First-principles data

At the TASK level, carbon on the silicon site near the interface of nitrided SiO2 on 4H-SiC(11-20) (Δz = 0.9 Å into 4H-SiC from interface 1) (remark: one site in one model; one charge is only metastable; the same calculation in HSE06 missed its lab check) shows a trap energy E_T − E_V for the +1/0 transition, with E_V of 4H-SiC of -0.16 eV, a trap energy E_T − E_V for the 0/-1 transition, with E_V of 4H-SiC of 2.97 eV and a trap energy E_T − E_V for the -1/-2 transition, with E_V of 4H-SiC of 3.23 eV.